Task: estimate the RPBE//rev-vdW-DF2 result for MoO(OH)I2(ads) → MoOI2(ads) + OH(ads) on Mo(110) (remark: this method puts whole depositions too far uphill).
Answer: reaction energy for separately adsorbed reactants and products -0.28 eV

Q: What does RPBE//rev-vdW-DF2 give for the IrF6 + B → IrF5 + BF reaction with all species adsorbed on Ir(211)?
A: The activation energy relative to the separately adsorbed reactants is 0.83 eV.

Q: What does r2SCAN+rVV10 give for the ligand transfer O* + NbF5 → O-NbF4* + F*, which hands F to a top Mg atom (originally bonded to 5 O) on bare MgO(100) (1.41 nm² cell)?
A: The zero-point energy correction to the pre-reaction adsorption energy is 0.03 eV and the ZPE(product) − ZPE(separated reactants) is 0.03 eV.

Q: What does r2SCAN+rVV10 give for Sr adatom on a free-standing 1T-SnS2 monolayer containing a single top-layer S vacancy (remark: not checked against measurements; the highest hop lies on one face, not in the crossing)?
A: The through-plane migration barrier across the sheet from the deepest site is 1.96 eV.

Task: estimate the RPBE//rev-vdW-DF2 result for HiPr-amd adsorbed on Cu(111) (HiPr-amd: N,N'-diisopropylacetamidine) (remark: the same calculation in rev-vdW-DF2 missed its lab check).
Answer: adsorption energy E_ads (negative = bound) 0.47 eV and formation energy E_f with respect to gaseous CH4, NH3 and H2 8.72 eV

Q: What does HSE06 give for a Si_3≡Si• defect near the interface of the HfO2/SiO2/Si(001) stack (0.7 Å above the lower Si(001)/SiO2 interface, in the Si, interface 4) (remark: one site in one model; this method missed its lab check)?
A: The a_iso (29Si, atom with the most spin, q = 0) is -261.4 MHz.

Task: estimate the r2SCAN on HSE06 geometries result for the Cu_Hf defect in monoclinic HZO (HfZrO4) [Pc] (polar orthorhombic phase, Hf and Zr in alternate (001) planes, charge 0, spin 3/2, about C1 symmetry, nucleus: O with 1 Cu at 2.01 Å, 1 Hf at 2.04 Å and 1 Zr at 2.16 Å, 2.01 Å from the atom with the most spin) (remark: a lower, rearranged state exists; in a test radical the isotropic part was over 25% off the all-electron value).
Answer: ¹⁷O Fermi contact term -23.7 MHz and ¹⁷O axial hyperfine parameter b with A∥ = a + 2b -8.84 MHz

Q: What does RPBE//rev-vdW-DF2 give for cyclo[C(CH2CH3)(SiH2)CHCHCHCH]* dissociation to (EtCp)* and SiH2* over Ru/Si-terminated RuSi(110) in the CsCl structure?
A: The E_TS − E_IS, with the adsorbed reactant as initial state is 0.71 eV.

Task: estimate the r2SCAN+rVV10 result for the reaction H* + H* → H2(g) (recombinative desorption) with one atom from each of two neighbouring top atoms that aren't dimerised (SiH-H and GeH-H) on Si(001)-(2×1)-H surface (slab model with a 2.36 nm² lateral cell) (remark: this method missed its lab check on barriers; a lower path may exist).
Answer: energy barrier 2.39 eV and activation energy of the reverse reaction starting from the adsorbed products 2.36 eV

Q: What does PBEsol give for a supported cluster of 6 gold atoms on bare β-Mo2N(001) (energetically best arrangement flat on the substrate) (remark: the flat form isn't level)?
A: The closest Au···Au contact within the cluster is 2.62 Å, the shortest interatomic distance to Mo in the surface is 2.72 Å, the Q_Bader of the cluster is -2.38 e, the net spin magnetization of the cluster by Hirshfeld partitioning is 0.0 μ_B and the adhesion energy of the cluster to the support, without cluster relaxation energy (positive = attractive) is 13.89 eV.

Q: What does PBE0-D3(BJ)//ωB97X-D3(BJ) give for the gas-phase dissociative ionization e⁻ + iPrCpH → C8H11 (SMILES C[C](C)C1=CC=CC1) + H⁺ + 2 e⁻ (parent molecule: 1-isopropylcyclopentadiene)?
A: The 0 K thermochemical threshold energy is 16.64 eV.

Q: What does RPBE//rev-vdW-DF2 give for the Rh(CH2CHCH2)(CO)2* → Rh(CH2CHCH2)(CO)* + CO* reaction on silicon-terminated MnP-type RhSi(011) (axes b < a < c)?
A: The E_TS − E_IS, with the adsorbed reactant as initial state is 0.41 eV and the E_TS relative to the gas-phase reactant is -0.63 eV.